Computed values

1. (100)-oriented Si2CGe surface (space group Fmm2), 5.2 Å thick: TM (remark: doubtful: it includes the strain energy of another functional's geometry) surface energy 1.31 J/m²
2. (100)-oriented BaMnFeP2 surface (space group I-4m2), 7.6 Å thick: MACE-MPA-0 (machine-learned potential) surface energy 1.23 J/m²
3. (010)-oriented Bi3AsSe3 surface (space group P21/m), 6.3 Å thick: DFT-r2SCAN surface energy 0.52 J/m²
4. (11-20)-oriented TiCuAl2 surface (space group R-3m), 7.1 Å thick: PET-OMAD-S (machine-learned potential) surface energy 1.44 J/m²
5. (11-20)-oriented Ba2IrNiZn6 surface (space group R-3m), 9.9 Å thick: DFT-PBEsol surface energy 0.99 J/m²
6. (001)-oriented YScAs surface (space group P4/nmm), 15.5 Å thick: DFT-PBEsol surface energy 1.04 J/m²
7. (110)-oriented TaSe4 surface (space group P4/mcc), 16.7 Å thick: DFT-HSE06 (remark: doubtful: it includes the strain energy of another functional's geometry) surface energy -0.01 J/m²
8. (11-20)-oriented Pd2NiAu surface (space group R-3m), 6.9 Å thick: EAM (force field) surface energy 1.54 J/m²
9. CsSrCl3 (cesium strontium chloride) (space group P4/mbm), (100) facet, 7.8 Å thick: PBEsol+D4+SOC surface energy 0.28 J/m²
10. (101)-oriented Ba2Zn surface (space group I4/mcm), 8.2 Å thick: DFT-PBEsol surface energy 0.42 J/m²
11. (110)-oriented Hf4PdCu surface (space group P4/mmm), 11.2 Å thick: rev-vdW-DF2 (remark: doubtful: it includes the strain energy of another functional's geometry) surface energy 2.08 J/m²
12. (010)-oriented Ca6SeTe5 surface (space group C2/m), 6.6 Å thick: DFT-HSE06 surface energy 0.67 J/m²
13. (100)-oriented Ti2Al5 surface (space group C2/m), 5.7 Å thick: DFT-HSE06 (remark: doubtful: it includes the strain energy of another functional's geometry) surface energy 1.98 J/m²
14. (110)-oriented Y2ZnIn surface (space group P4/mmm), 7.6 Å thick: DFT-r2SCAN surface energy 1.07 J/m²
15. (110)-oriented Ir3Co4Pt surface (space group P4mm), 7.5 Å thick: PET-OMat-S (machine-learned potential) surface energy 2.47 J/m²
16. (10-10)-oriented Y2RuFe3 surface (space group P63/mmc), 4.4 Å thick: PET-OMat-S (machine-learned potential) surface energy 1.27 J/m²